{"formula": "gas-phase dissociation Pt(OH)(dmap)⁻ → Pt(OH)⁻ + dmap", "case": "dmap: 1-dimethylamino-2-propoxo", "xc": "ωB97M-V//ωB97X-D3(BJ)", "remark": "not checked against measurements", "dissociation energy at 0 K [eV]": 3.46}
{"formula": "chlorine transfer from adsorbed SiClOCH3 to the Si-terminated HfSi(210) surface (b < c < a setting) to form adsorbed SiOCH3", "xc": "r2SCAN+rVV10//rev-vdW-DF2", "remark": "the same calculation in rev-vdW-DF2 missed its lab check", "reaction barrier measured from the adsorbed reactant [eV]": 0.14}
{"formula": "single Mo adatom at a close-packed step of V(110)", "xc": "transition-state theory on PBEsol", "remark": "the same calculation in r2SCAN+rVV10 missed its lab check on barriers; the adatom is metastable, as it's lower once it enters or rearranges the surface", "terrace site-to-site jump frequency per path at 25 °C [s⁻¹]": 2.8e+08, "terrace site-to-site jump frequency per path at 100 °C [s⁻¹]": 1.6e+09, "terrace site-to-site jump frequency per path at 250 °C [s⁻¹]": 1.2e+10, "terrace site-to-site jump frequency per path at 400 °C [s⁻¹]": 3.8e+10}
{"formula": "single chromium adatom at an A-type step, with its square microfacet, on Al(111)", "xc": "transition-state theory on RPBE with r2SCAN+rVV10's prefactor", "remark": "the same calculation in r2SCAN+rVV10 missed its lab check on barriers; the prefactor is assumed, and may be tenfold off; only a scale, as the barrier is under 3 kT", "rate constant k(25 °C) per path for descent of the step by the exchange mechanism [s⁻¹]": 2.2e+11, "rate constant k(100 °C) per path for descent of the step by the exchange mechanism [s⁻¹]": 3.5e+11, "rate constant k(250 °C) per path for descent of the step by the exchange mechanism [s⁻¹]": 5.8e+11, "rate constant k(400 °C) per path for descent of the step by the exchange mechanism [s⁻¹]": 7.7e+11}
{"formula": "4H-SiC", "case": "oxygen–scandium defect pair (OC–ScSi), lowest-energy configuration for each charge state", "xc": "hybrid DFT (HSE06)", "remark": "not checked against measurements", "(0/-1) charge transition level above the VBM at -1.5% hydrostatic volume change [eV]": 2.615, "(0/-1) charge transition level above the VBM at +1.5% hydrostatic volume change [eV]": 2.557, "ε(0/-1) − E_VBM at +2% biaxial (001) strain [eV]": 2.709, "(0/-1) charge transition level above the VBM at -1% strain under uniaxial stress along [100], most favorable defect orientation [eV]": 2.488, "(0/-1) charge transition level above the VBM at +1% strain under uniaxial stress along [100], most favorable defect orientation [eV]": 2.633}
{"formula": "amorphous phase of In-Ga-Zn-O with 4:1:1 cation stoichiometry", "case": "O atom (bonded to 1 In, 1 Ga and 1 Zn; 3.16 Å from the defect) at an O vacancy (charge 0; the missing O was bonded to 2 In and 1 Ga; nearest metals In at 1.3 Å, In at 1.9 Å, Ga at 2.6 Å, Zn at 3.1 Å and In at 3.9 Å)", "xc": "DFT (r2SCAN)", "remark": "such values missed their lab check; a learned potential made the glass", "¹⁷O quadrupolar coupling constant C_Q [MHz]": 4.70, "electric field gradient asymmetry parameter": 0.45}
{"formula": "MgO", "sg": "Fm-3m", "case": "Ag on Mg's site, charge -1, atom: Mg with 6 O at 1.95 to 2.12 Å, 4.3 Å from the defect", "xc": "PBEsol ΔSCF on r2SCAN geometries", "remark": "such values missed their lab check, which had only other elements; the frozen core may make Mg's shifts 10 to 20% too large", "ΔEB(Mg 2p) relative to the perfect crystal [eV]": -0.65}
{"formula": "reaction Cu(hfac)(cod)* → Cu(cod)* + hfac* on Al-terminated θ-CuAl2(001) precovered with 15.9 Al per nm²", "case": "1.83 nm² cell, cod: 1,5-cyclooctadiene, hfac: hexafluoroacetylacetonate", "xc": "optB88-vdW//rev-vdW-DF2", "remark": "the same calculation in rev-vdW-DF2 missed its lab check on clean surfaces' barriers; the surface itself rearranges; the saddle has no imaginary mode on a rigid slab", "reaction barrier measured from the adsorbed reactant [eV]": 0.20}
{"formula": "antipolar orthorhombic Pbca HfO2 with a strontium cation fraction of 6.25% and a compensating oxygen-vacancy concentration of 3.12% of O sites", "case": "epitaxial constraint: polar phase (001), biaxial strain -2%, orientation of lowest energy for this phase, 1 SQS, Hf30Sr2O62", "xc": "DFT (r2SCAN)", "remark": "not checked against measurements", "energy referenced to the polar Pca21 film [meV per formula unit]": -56.2}
{"formula": "(NH2 + H)/Si(100)-(2×1) at one pair per dimer with all NH2 along the same edge of the row", "case": "reaction N-H* + ZrCl4 → N-ZrCl3* + HCl (first ligand exchange), 1.18 nm² supercell", "xc": "HSE06-D3(BJ)//r2SCAN+rVV10", "remark": "r2SCAN+rVV10 missed its lab check on barriers; a higher saddle may lie on the way", "energy barrier, largest rise from a minimum to a saddle point [eV]": 1.12}
{"formula": "reaction Al(C2H5)3* → Al(C2H5)2* + C2H5* on Al-terminated γ-TiAl(110) precovered with 2.9 CH3CH(CH3)O per nm²", "case": "surface cell area 1.37 nm²", "xc": "harmonic transition-state theory on RPBE//rev-vdW-DF2", "remark": "the saddle has no imaginary mode on a rigid slab; any barrier to entering the layer is left out; may be too fast, as any rise to the separated fragments isn't counted", "base-10 logarithm of the reaction probability per incident gas molecule at 300 °C, if not blocked by the layer": -20.4}
{"formula": "amorphous In-Ga-Zn oxide (In:Ga:Zn = 1:1:4)", "case": "O atom (bonded to 2 In and 1 Zn at 1.86 to 2.10 Å), defect-free, quenched sample 6", "xc": "r2SCAN with semicore states", "remark": "such values missed their lab check; a learned potential made the glass", "¹⁷O quadrupolar coupling constant C_Q [MHz]": 5.21}
{"formula": "fluorinated anatase TiO2(101), with 5.2 terminal F and 5.2 bridging F per nm²", "case": "etch step *TiF2 + *O + HF(g) + H2O(g) → *TiF2-F + *O-H + H2O(g), where F is shared with Ti (HF splitting its H-F bond over TiF2 and O, with H2O as the proton's relay), 1.16 nm² surface cell", "xc": "r2SCAN+rVV10", "remark": "not checked against measurements", "total binding energy of the two co-adsorbed molecules before reaction (negative if bound) [eV]": -0.97, "energy change of reaction, separated reactants to products after desorption [eV]": 0.43}
{"formula": "monoclinic HfO2(001) on amorphous SiO2", "case": "Hf atom (bonded to 8 O at 2.05 to 2.60 Å; 3.3 Å from the defect's centre; 1.4 Å into the monoclinic HfO2 from the interface) at an O vacancy with added N (charge +2; spin moment 1 μB; 0.3 Å into the amorphous SiO2 from the interface) in a stack", "xc": "PBEsol ΔSCF on HSE06 geometries", "remark": "atoms' shifts narrowly missed their lab check; one small model of the interface; the mean of any spin-split line; includes a wider rearrangement of the stack; atoms move off their sites; the frozen core made Hf's shifts 21% too large in test molecules", "Hf 4f core-level shift relative to the same atom in the defect-free structure [eV]": 0.69}
{"formula": "α-quartz GeO2", "sg": "P3121", "case": "Si on Ge's site next to Y on Ge's site, charge 0, spin 1/2, about C1 symmetry, nucleus: O with 1 Ge at 1.70 Å and 1 Y at 2.08 Å, 2.87 Å from the atom with the most spin", "xc": "hybrid DFT (HSE06)", "remark": "a lower, rearranged state exists", "isotropic hyperfine interaction with the oxygen-17 nucleus [MHz]": -9.80, "uniaxial hyperfine constant b of the oxygen-17 nucleus (A∥ = a + 2b) [MHz]": -7.80, "¹⁷O quadrupolar coupling constant CQ [MHz]": -5.84, "asymmetry parameter η": 0.18, "N↑ − N↓ in the atom's Voronoi cell [electrons]": 0.044, "PAW-sphere s spin population of the atom [electrons]": 0.002}
{"formula": "gas-phase reaction Sn(NH2)Cl3 + NH3 → Sn(NH2)2Cl2 + HCl", "xc": "transition-state theory with Eckart tunneling on ωB97M-V//ωB97X-D3(BJ)", "remark": "this method missed its lab check on rates", "log10 k_HPL at 100 °C (k in cm³/molecule/s)": -20.3, "log10 k_HPL at 200 °C (k in cm³/molecule/s)": -18.9, "log10 k_HPL at 300 °C (k in cm³/molecule/s)": -18.0, "log10 k_HPL at 400 °C (k in cm³/molecule/s)": -17.3}
{"formula": "zinc-blende BP", "sg": "No. 216", "case": "substitutional antimony on the boron site (SbB), zero net charge", "xc": "HSE06 (partly with r2SCAN force constants) + T-matrix", "remark": "not checked against measurements; rough, as its electronic state depends on the k-points", "lowest resonant phonon-scattering frequency, sharp or broad, from the scattering phase shifts [THz]": 2.3}
{"formula": "reaction HCHO* → HCO* + H* on Mo(110) with 1.1 toluene per nm² preadsorbed", "case": "surface cell area 1.75 nm²", "xc": "RPBE//rev-vdW-DF2", "reaction barrier measured from the adsorbed reactant [eV]": 0.41, "reverse barrier height, Eb,rev, from products at infinite separation on the surface [eV]": 0.84}
{"formula": "Al2O3 on SiO2 (both amorphous)", "case": "Al atom (bonded to 4 O at 1.75 to 1.94 Å and 1 Al at 2.67 Å; 2.7 Å from the defect's centre; 5.3 Å into the amorphous Al2O3 from the interface) at an O vacancy (charge -2; 5.2 Å into the amorphous Al2O3 from the interface) in a stack", "xc": "HSE06 ΔSCF", "remark": "atoms' shifts narrowly missed their lab check; one small model of the interface; the frozen core made Al's shifts 12% off in test molecules", "Al 2p core-level shift relative to the same atom in the defect-free structure [eV]": -2.16}
{"formula": "interstitial O near the interface of Al2O3 on cation-terminated In0.5Ga0.5As(001)", "case": "0.7 Å into the In0.5Ga0.5As from interface 2, the lower cation-terminated (001) face of In0.5Ga0.5As against Al2O3, bonded to 1 As + 1 In at charge +2, bonded to 1 Al + 1 Ga + 1 In at charge -2", "xc": "hybrid DFT (HSE06)", "remark": "one site in one model; the defect moves or rebonds away from this site; its depth differs with its charge; this method missed its lab check", "isotropic hyperfine coupling constant A_iso of the 75As nucleus with the most spin density, charge state -1 [MHz]": -10.4}
{"formula": "amorphous phase of In-Ga-Zn-O with 5:1:3 cation stoichiometry", "case": "O atom (bonded to 3 In; 3.47 Å from the defect) at an O vacancy holding one H (charge -1; as H on metal; the missing O was bonded to 3 In and 1 Zn; nearest metals In at 1.6 Å, In at 2.0 Å, Zn at 2.1 Å, In at 2.7 Å and In at 3.4 Å)", "xc": "LAK on r2SCAN geometries", "remark": "such values missed their lab check; a learned potential made the glass; it may ionize in a larger cell; metals trap two of the electrons, and in HSE06 such forms are almost never as stable as charge +1", "¹⁷O quadrupolar coupling constant C_Q [MHz]": 4.50}
{"formula": "OH-terminated monoclinic HfO2(001) (7.6 bridging OH nm⁻²)", "case": "band of the Hf-O stretch of OH bonded to three Hf (one mode per cell) at the reacting site after the step O-H* + HfCl4 → O-HfCl3* + HCl, cell area 1.1 nm²", "xc": "r2SCAN+rVV10", "remark": "such values missed their lab check in r2SCAN+rVV10; the product may have lower forms; less sure, as it couples to atoms that were held", "harmonic frequency [cm^-1]": 487}
{"formula": "O interstitial in an amorphous In-Zn mixed oxide (In:Zn = 1:3 by moles of metal)", "case": "at a site where it rests at charge 0 as a peroxide ion, with O bonded to Zn at 2.01 Å, Zn at 2.09 Å, In at 2.21 Å, and O bonded to Zn at 1.97 Å, In at 2.15 Å, Fermi level at the conduction band minimum, against ½O2", "xc": "DD-PBE0", "remark": "a learned potential made the glass; not checked against measurements, and a related check on crystals missed; a single hole may be bound too weakly; one site in one model", "defect formation energy E^f[X^q] for q = -1 [eV]": 0.48}
{"formula": "molybdenite (MoS2)", "sg": "No. 194", "case": "sulfur vacancy (VS), spin magnetic moments of 0 and 1 μB in charge states 0 and -1, respectively", "xc": "DD-r2SCAN", "remark": "may be a broken-symmetry spin state; such values missed their lab check", "FWHM at 0 K of the luminescence from electron capture by a centre of charge 0 [eV]": 0.10, "PL FWHM (0 K, hole capture, initial charge -1) [eV]": 0.10}
{"formula": "layered hexagonal (held flat) AlN with Mg on 6.25% of the cation sites and Mo on 2.08% of the cation sites", "case": "stress-free, one quasi-random Al44Mg3MoN48 cell", "xc": "HSE06 on r2SCAN+rVV10 geometries", "remark": "this method missed its lab check", "calculated band gap (counting any defect levels) [eV]": 1.42}
{"formula": "α-cristobalite SiO2(101) surface with a single-silanol density of 4.9 nm⁻²", "case": "reaction O-Ni(acac)* + N2H4 → O-Ni(NHNH2)* + Hacac (co-reactant's ligand exchange; following O-H* + Ni(acac)2 → O-Ni(acac)* + Hacac; the grafted Ni is bonded to one O and one OH of the surface), 1.63 nm² surface cell", "xc": "HSE06-D3(BJ)//r2SCAN+rVV10", "remark": "not checked against measurements", "binding energy before reaction (negative if bound) [eV]": -0.94, "energy change on going from the separated reactants to the separated products [eV]": 1.57, "E_rxn at the most stable site found (separated products vs. separated reactants) [eV]": 1.26, "pre-desorption reaction energy, from separated reactants to adsorbed products [eV]": 0.26, "product desorption energy [eV]": 1.31}
{"formula": "isolated slab with 8 metal-atom layers built from bulk ferroelectric Pca21 Hf0.5Zr0.5O2 in the (011) orientation", "case": "[001] polar axis, alternating Hf/Zr cation planes, OH⁻ adsorption on the positive face and H⁺ adsorption on the negative face, 1 of each per 75 Å² (1×2) cell", "xc": "LDA on r2SCAN+rVV10 geometries", "remark": "not checked against measurements; includes the effect of the field from its faces' net charge; the bare film is only metastable", "ΔE_rxn per pair of charges added to the faces (clean-slab reference, H2O consumed, exothermic if negative) [eV]": -3.180}
{"formula": "H/Si0.5Ge0.5(100)-(2×1) at a coverage of one H on each dimer atom", "case": "etch step (*Si)GeH3 → *SiH + GeH2(g) (GeH2 leaving; once the site has reacted with 2 H2), Ge center with initial d(Ge–H) = 1.53, 1.53, 1.54 Å and d(Ge–Si) = 2.40 Å, breaking both the 1.53 and 2.40 Å bonds, cell area 1.22 nm²", "xc": "HSE06-D3(BJ)//r2SCAN+rVV10", "remark": "r2SCAN+rVV10 missed its lab check on desorption; may include the relief of strain in an etched pit; one random arrangement of the alloy", "reaction energy for infinitely separated products [eV]": 2.09}
{"formula": "the reaction Ru(CO)5* → Ru(CO)4* + CO* on Al-terminated RuAl(100) precovered with 14.9 Al per nm²", "case": "1.61 nm² cell", "xc": "harmonic transition-state theory on r2SCAN+rVV10//rev-vdW-DF2", "remark": "the same calculation in rev-vdW-DF2 missed its lab check on clean surfaces' barriers; the surface itself rearranges; the layer is metastable; may be too fast, as any rise to the separated fragments isn't counted; further bonds break past the saddle", "reactive sticking coefficient at 300 °C (log10)": 0.0}
{"formula": "H diffusion along the coincidence interface of Ru(0001) with Ta-terminated WC-type TaN(0001)", "case": "matched at 16:13 surface cells, rotated by 13.9°, TaN strained by 2.2% and 2.2%", "xc": "DFT (r2SCAN)", "remark": "this method missed its lab check; an idealized interface", "activation energy for diffusion along [2-1-10] (including any defect formation energy) [eV]": 0.87, "activation energy for diffusion along [01-10] (including any defect formation energy) [eV]": 0.87, "activation energy in the easiest direction minus the bulk value [eV]": 0.35, "activation energy in the easiest direction minus the bulk value, plus the segregation energy [eV]": -0.21}
{"formula": "atomic Cl adsorbed on Si-terminated tetragonal MoSi2(112) precovered with 3.6 (Cp) per nm²", "case": "surface cell area 1.65 nm²", "xc": "rev-vdW-DF2", "remark": "the search may have missed a lower arrangement of the layer", "net Bader charge of the adsorbate [e]": -0.73, "change in surface work function after adsorption [eV]": 0.13, "wavenumber of the stiffest harmonic adsorbate mode [cm^-1]": 282}
{"formula": "IrO2", "sg": "No. 136", "case": "sulfur diffusing interstitially, kick-out ground state S_O, highest-energy saddle point along [001], nearest neighbours of S: 3 O, 2 Ir", "xc": "DFT (r2SCAN)", "remark": "rough, from a coarse k-mesh", "relaxation volume [Å3]": 9.4}